DFT results

Task: estimate the PBEsol result for Si atom migration along the coincidence-matched Cu(111)/TiN(111) heterointerface with N-terminated TiN (matched at 4:3 surface cells, rotated by 30°, TiN strained by -2.4% and -2.4%) (remark: the same calculation in r2SCAN missed its lab check; an idealized interface).
Answer: migration barrier of the pair of substitutional Si and a vacancy on Cu sites (along [-101]) 0.78 eV and migration barrier of the pair of substitutional Si and a vacancy on Cu sites (along [1-21]) 0.78 eV